{"compound": "TaMn2S6", "space_group": "C2/m, monoclinic", "method": "v2-sregTM", "remark": "doubtful: the k-mesh, or the interpolation on it, may be too coarse", "total magnetic moment per atom [μB per atom]": 0.58}
{"compound": "InAl3P2As2", "space_group": "P-4m2, tetragonal", "method": "sX-LDA", "theoretical largest gap near EF [eV]": 1.663, "theoretical energy gap between occupied and unoccupied states [eV]": 1.663}
{"compound": "GeSb2Te4 (GST124)", "space_group": "R3m, rhombohedral", "measured": "GeSb2Te4 (stable, layered, R-3m): density 6.467 g/cm³ (calculated from lattice parameters)", "method": "r2SCAN+rVV10", "cell parameter a [Å]": 4.248, "lattice parameter c [Å]": 42.01, "mass density [g/cm3]": 6.272, "⟨dNN⟩ [Å]": 2.970, "mean spacing of neighbouring layers [Å]": 14.00}
{"compound": "(10-10) Ga3Al2SbN3As3 surface", "space_group": "P31m, trigonal", "system": "10.3 Å film", "method": "HSEsol", "electron affinity (EA) [eV]": 3.91}
{"compound": "Pd2CuAs", "space_group": "Fm-3m", "system": "Au substituting for Cu, 1 in 8", "method": "GGA-PBEsol", "DOS within ~0.4 eV of EF [states/eV per atom]": 0.424}
{"compound": "ordered Pt3Si0.25Ge0.75", "space_group": "Cm, monoclinic", "method": "MS-PBEl", "remark": "doubtful: it includes the strain energy of another functional's geometry", "formation energy [eV per atom]": -0.38}
{"compound": "MgZrN2", "space_group": "Pnma, orthorhombic", "system": "Cu_{Mg}, 1 in 8", "method": "r²SCAN", "cell parameter a [Å]": 6.435, "cell length b [Å]": 4.445, "lattice parameter c [Å]": 7.397, "average distance from the dopant site to its 5 nearest neighbors [Å]": 2.200, "change in average atomic volume [%]": -0.419}
{"compound": "Cd5ZnS3Se3", "space_group": "P3m1, trigonal", "system": "neutral V_{Cd} (site 2 of 5), 36-atom cell, from the pure elements", "method": "r²SCAN", "formation energy [eV]": 3.74}
{"compound": "(11-20) MgPbSnS3 surface", "space_group": "P3m1, trigonal", "system": "9.9 Å film", "method": "HSE06", "theoretical minimum direct band gap [eV]": 1.147}
{"compound": "Sn2GeS6", "space_group": "C2/m, monoclinic", "method": "rev-vdW-DF2", "cell parameter a [Å]": 6.245, "cell length b [Å]": 3.606, "lattice parameter c [Å]": 17.51, "mass density [g/cm3]": 4.231, "⟨dNN⟩ [Å]": 2.543, "mean nearest-neighbour (NN) distance of germanium for a coordination number of 6 [Å]": 2.485}
{"compound": "ZrTaN3", "space_group": "Pnma, orthorhombic", "system": "Hf_{Ta}, 1 in 8", "method": "GGA-PBEsol", "substitution energy E_sub [eV]": -0.03}
{"compound": "Co2AgCu", "space_group": "R3m", "system": "(11-20) surface, 7.8 Å film", "method": "vdW-DF-cx", "total magnetic moment per atom [μB per atom]": 0.85}